Simulation summary

r2SCAN run on YZrZn₂ in P4/mmm, no. 123 finished: mean density of states in a window of roughly ±0.2 eV centred on EF = 0.736 states/eV per atom, mean Fermi speed = 2.598 10⁵ m/s
r2SCAN run on (100) Fe₂Co₅Si surface in Pbam, no. 55, 12.0 Å film finished: mean density of states in a window of roughly ±0.2 eV centred on EF = 0.577 states/eV per atom, spin polarization ratio near the Fermi energy = -41.16 %, largest atomic spin magnetic moment = 3.219 Bohr magnetons
r2SCAN run on Cu2Al in Cmcm, (001) surface, 10.6 Å film finished: mean density of states in a window of roughly ±0.2 eV centred on EF = 0.266 states/eV per atom
r2SCAN+D3(BJ)-ATM run on Sr2Cu in C2/m finished: mean density of states in a window of roughly ±0.2 eV centred on EF = 0.746 states/eV per atom
r2SCAN+rVV10 run on Ir₂Sn₃ in C2/c, no. 15 finished: mean density of states in a window of roughly ±0.2 eV centred on EF = 0.341 states/eV per atom
GAM run on (112̄0) TiNbAlN surface in P6̄m2, no. 187, 4.5 Å film finished: mean density of states in a window of roughly ±0.2 eV centred on EF = 0.722 states/eV per atom
LDA run on (112̄0) IrCu₃ surface in R3̄m, no. 166, 3.9 Å film (remark: doubtful) finished: mean density of states in a window of roughly ±0.2 eV centred on EF = 0.836 states/eV per atom
PBEsol run on BaPt₂Al₂ in P4/nmm, no. 129 finished: mean density of states in a window of roughly ±0.2 eV centred on EF = 0.577 states/eV per atom
HSE06 run on (101) Co₃Si surface in I4/mcm, no. 140, 8.0 Å film finished: mean density of states in a window of roughly ±0.2 eV centred on EF = 0.186 states/eV per atom, spin polarization ratio near the Fermi energy = 71.94 %, largest atomic spin magnetic moment = 2.134 Bohr magnetons
LDA run on PdNiZnIn in F-43m, (110) surface, 10.9 Å film finished: mean density of states in a window of roughly ±0.2 eV centred on EF = 0.504 states/eV per atom
r2SCAN+SOC run on (001) ScGe₃ surface in Cmcm, no. 63, 7.6 Å film finished: mean density of states in a window of roughly ±0.2 eV centred on EF = 0.351 states/eV per atom
BEEF-vdW run on (001) AuCu₃Al₂ surface in I4₁/amd, no. 141, 5.7 Å film (remark: doubtful) finished: mean density of states in a window of roughly ±0.2 eV centred on EF = 0.284 states/eV per atom
PBEsol run on (001) Zr₂Ni₇ surface in C2/m, no. 12, 17.9 Å film finished: mean density of states in a window of roughly ±0.2 eV centred on EF = 1.014 states/eV per atom
optB88-vdW run on (110) TaNbMo₂ surface in P4/mmm, no. 123, 9.0 Å film finished: mean density of states in a window of roughly ±0.2 eV centred on EF = 0.935 states/eV per atom
r2SCAN run on (101) Ta₄FeZn surface in P4/mcc, no. 124, 7.8 Å film finished: mean density of states in a window of roughly ±0.2 eV centred on EF = 1.036 states/eV per atom
r2SCAN run on Nb2Fe in I4/mcm, (100) surface, 9.0 Å film finished: mean density of states in a window of roughly ±0.2 eV centred on EF = 0.914 states/eV per atom, spin polarization ratio near the Fermi energy = 5.96 %, largest atomic spin magnetic moment = 2.050 Bohr magnetons